Within ωB97M-V//ωB97X-D3(BJ), gaseous Ir(NH2)3 (name: triamidoiridium) is found to have a multiplicity of the most stable spin state of 1.
the dissociation of WO(N(CH3)2)* into W(N(CH3)2)* and O* on the W(110) surface was studied in harmonic transition-state theory on r²SCAN+rVV10//rev-vdW-DF2 (remark: the same calculation in rev-vdW-DF2 missed its lab check on barriers), where its base-10 logarithm of the forward reaction rate constant in s⁻¹ at 200 °C equals 0.5, its base-10 logarithm of the forward reaction rate constant in s⁻¹ at 300 °C equals 2.7, its base-10 logarithm of the forward reaction rate constant in s⁻¹ at 400 °C equals 4.3 and its log10 of the reverse rate coefficient in s⁻¹ per surface site at 300 °C, for unit coverages of the reacting species equals 5.4.
The P_{N}–F_{i} pair in wurtzite gallium nitride (P63mc) (charge 0, spin 1/2, about Cs symmetry, nucleus: N with 4 Ga at 1.93 to 1.98 Å, 3.19 Å from the atom with the most spin) was studied in r²SCAN on HSE06 geometries (remark: this charge is never the stable one), where its net unpaired spin inside the atomic Voronoi polyhedron equals 0.095 electrons.
EtSH adsorbed on Si(100)-(2×1), with one Cl on each dimer atom (coverage 0.85 per nm², intact) was studied in ωB97M-V//r²SCAN+rVV10 (remark: not checked against measurements), where its adsorption energy (negative if bound) equals -0.28 eV.
Within transition-state theory on RPBE//r²SCAN+rVV10, the etch step *RuO3 + *Cl → RuO3Cl(g) (the Ru is an adatom, and takes Cl from the terrace) on Ru(0001) with a terrace Cl coverage of 6.0 nm⁻² (1.01 nm^2 surface supercell) (remark: not checked against measurements; a higher saddle may lie on the way; the products lie above the transition state; the saddle may be that of another motion) is found to have a log10 of the rate constant for crossing the barrier (in s⁻¹) at 25 °C of 1.6, a log10 of the rate constant for crossing the barrier (in s⁻¹) at 250 °C of 6.5 and a log10 of the rate constant for crossing the barrier (in s⁻¹) at 600 °C of 9.1.
The reaction O-H* + Hf(MeCp)2Me(OMe) → O-Hf(MeCp)2Me* + MeOH (Hf(MeCp)2Me(OMe) = methoxo(methyl)bis(methylcyclopentadienyl)hafnium) on a-Ta2O5 with an OH site density of 4.7 sites/nm² (simulation cell cross-section 1.27 nm²) was studied in rev-vdW-DF2//r²SCAN+rVV10 (remark: r2SCAN+rVV10 missed its lab check on barriers; one patch of a glass that a learned potential made; the slab has a lower form), where its transition-state energy relative to the separated reactants equals -0.97 eV.
the gas-phase reaction AsH2(OiPr) → AsH2(OH) + propene was studied in transition-state theory on ωB97M-V//PBE0-D3(BJ) (remark: not checked against measurements), where its log10 of the high-pressure-limit rate constant in s⁻¹ at 200 °C equals -14.2, its log10 of the high-pressure-limit rate constant in s⁻¹ at 300 °C equals -9.3 and its log10 of the high-pressure-limit rate constant in s⁻¹ at 400 °C equals -5.8.
Within LAK on r²SCAN geometries, an O atom (bonded to 1 Ga and 2 Zn; 3.22 Å from the defect) at interstitial H (charge +1; as a hydroxyl; nearest metals Zn at 2.4 Å, Ga at 2.5 Å, In at 2.8 Å, In at 2.9 Å and Zn at 2.9 Å) in InGaZnO4 (amorphous) (remark: such values missed their lab check; a learned potential made the glass; includes a lasting rearrangement of the glass) is found to have a ¹⁷O quadrupole coupling C_Q (eQV_zz/h) of 5.99 MHz.
Within optB88-vdW//r²SCAN+rVV10, the reaction [C6H5S]* + Hf(NMe2)4 → NMe2* + [C6H5S]Hf(NMe2)3 (Hf(NMe2)4 = tetrakis(dimethylamido)hafnium) at a full inhibitor layer of benzenethiol (bound by PhSH + OH* → C6H5S* + H2O; 4.2 per nm²), less one molecule per cell, on amorphous HfO2 with 6.7 OH per nm² (1.19 nm² cell) (remark: not checked against measurements; one patch of a glass that a learned potential made; the separated products may be too high) is found to have a reaction energy from the separated reactants to the separated products of -0.03 eV.
gas-phase CH3CH2I activation by Rh(CH2CHCH2)(CO)2 through oxidative addition to yield Rh(CH2CHCH2)(C2H5)I(CO)2 was studied in ωB97X-D3(BJ), where its entropy of reaction at 298 K and 1 bar equals -184.6 J/(mol K) and its ΔZPVE from reactants to products equals 7.2 kJ/mol.
Within RPBE on rescaled r²SCAN geometries, a free-standing 2.27 nm thick (110) film of tungsten disilicide (I4/mmm) (d = 10 ML, current parallel to [1-1-1], T = 300 K) (remark: not checked against measurements) is found to have a ballistic conductance per unit width at E − EF = -0.2 eV of 11.0 G₀/nm, a ballistic conductance per unit width at E − EF = -0.1 eV of 9.03 G₀/nm, a ballistic conductance per unit width at E − EF = +0.1 eV of 8.98 G₀/nm and a ballistic conductance per unit width at E − EF = +0.2 eV of 8.48 G₀/nm.
The Mg_{Al} defect in zirconium trialuminide (I4/mmm) (Al sublattice 4d, Strukturbericht D0_23) was studied in r²SCAN + defect scattering theory (remark: not checked against measurements), where its Tr(Δρ0)/(3c) (c → 0) equals 2.52 μΩ cm per at.%, its Δρ0,a/c in the dilute limit equals 1.39 μΩ cm per at.% and its specific residual resistivity along the c axis (dilute limit) equals 4.78 μΩ cm per at.%.